Simulation summary

crystal & case & method & remark & N_contacts/A for Sc(film)–Pt(electrode) [per nm²] & smallest interatomic separation between film-side Sc and electrode-side Pt [angstrom] & average length of interfacial contacts between Sc atoms of the film and Pt atoms of the electrode [angstrom] \\
\hline
wurtzite Al0.67Sc0.33N(0001) capacitor with short-circuited Pt(110) electrodes & 8 cation planes thick, ordered alloy with zigzag chains of the rarer cation, fcc Pt strained to fit the film, abrupt single-domain model, at the interface that the polarization points toward & r²SCAN+rVV10 & not checked against measurements; the electrode is strained by up to 6.5% & 13.3 & 2.74 & 3.01 \\